Computed values

r²SCAN predicts that a Si substitutional on Bi (site 2 of 2) in Bi2Sr2O5 [Pnma] (1 in 8) has a substitution energy of -2.87 eV. r²SCAN predicts that a Cu substitutional on Pt in GaNiPt2 [P4/mmm] (1 in 16) has a substitution energy of 0.38 eV. GGA-PBEsol predicts that a W substitutional on Ta (site 2 of 3) in NbTa6N7 [Pm] (1 in 12) has a substitution energy of 1.71 eV. HSE06 predicts that a Hg substitutional on Al in Al2IrO6 [P42/mnm] (1 in 8) has a substitution energy of 9.72 eV. LDA predicts that Mo substituting for Al in V2AlC MAX phase [P63/mmc] (1 in 8) (remark: doubtful: it includes the strain energy of another functional's geometry) has a substitution energy of 1.35 eV. LDA gives an Ir substitutional on Si in fluorite-type nickel disilicide (1 in 16) (remark: doubtful: it includes the strain energy of another functional's geometry) a substitution energy of 0.39 eV. GGA-PBEsol gives Hg substituting for Cd in Sr2CdO3 [Imm2] (1 in 5) a substitution energy of 1.06 eV. r²SCAN predicts that a Ca substitutional on Ba (site 2 of 3) in Hf4Ba5S13 [I4/mmm] (1 in 10) has a substitution energy of 1.61 eV. MACE-MPA-0 (machine-learned potential) gives a Fe substitutional on Mn (site 2 of 4) in Mn8WNb3 [P3m1] (1 in 24) (remark: doubtful: the cells may differ in a second way, such as a distortion that only some of them made, so their differences needn't come from the stated change) a substitution energy of 0.06 eV. vdW-DF2 gives Al substituting for Cd in CuCd2GaTe4 [I-42m] (1 in 8) (remark: doubtful: it includes the strain energy of another functional's geometry) a substitution energy of -0.10 eV. LDA gives a Ru substitutional on Ir in skutterudite iridium triarsenide (1 in 8) (remark: doubtful: it includes the strain energy of another functional's geometry) a substitution energy of 0.77 eV. optB88-vdW gives an As substitutional on Sb (site 2 of 3) in SbS [P-3m1] (1 in 24) (remark: doubtful: it includes the strain energy of another functional's geometry) a substitution energy of 0.57 eV. r²SCAN gives a Nb substitutional on Sc (14-fold site) in Sc3Mg5 [Cmmm] (1 in 12) a substitution energy of 1.29 eV. GGA-PBEsol gives an As substitutional on Be in β-beryllia (1 in 16) a substitution energy of 8.87 eV. LDA gives a C substitutional on Ge (next to 2 Si and 2 Sn) in Sn3Ge2Si7 [Pm] (1 in 4) (remark: doubtful: it includes the strain energy of another functional's geometry) a substitution energy of 1.68 eV. GGA-PBEsol predicts that a Ge substitutional on N (5-fold site) in K2BC3N3 [Fdd2] (1 in 12) has a substitution energy of 3.79 eV. rev-vdW-DF2 gives a Sb substitutional on Ti in MoTiSSe3 [P-6m2] (1 in 6) a substitution energy of 4.02 eV. rMS-RPBEl predicts that a Tl substitutional on Ge in GeAs2Te4 [R-3m] (1 in 4) (remark: doubtful: it includes the strain energy of another functional's geometry) has a substitution energy of 0.26 eV. LDA gives a Zr substitutional on Hf (site 1 of 4) in NbHf4TiC6 [P3m1] (1 in 16) (remark: doubtful: it includes the strain energy of another functional's geometry) a substitution energy of 0.28 eV. r²SCAN predicts that a Co substitutional on Ni in NiSeS [P213] (1 in 8) has a substitution energy of -0.15 eV. LDA gives La substituting for Ca in Ca2Ni4InSb3 [C222] (1 in 6) (remark: doubtful: it includes the strain energy of another functional's geometry) a substitution energy of -0.75 eV. PET-OMAD-S (machine-learned potential) predicts that a Pd substitutional on Pt (site 1 of 3) in Ga3Pt4Ba2Sb [C222] (1 in 12) has a substitution energy of 0.06 eV. GGA-PBEsol predicts that W substituting for Nb in ZrNbMn2 [Fm-3m] (1 in 8) has a substitution energy of 0.08 eV. GGA-PBEsol predicts that Ga substituting for Al (next to 3 Al, 8 Ru and 3 Ti) in Ti2Ru4PtAl3 [Cm] (1 in 9) (remark: doubtful: it relaxed to a cell whose proportions differ from the given one's by over 8%) has a substitution energy of 0.57 eV.